Computed values

At the SevenNet-l3i5 (machine-learned potential) level, a Nb atom occupying a Ti lattice site (Nb_Ti) in epsilon-dititanium nitride (1 in 16) shows a substitutional energy of 0.73 eV.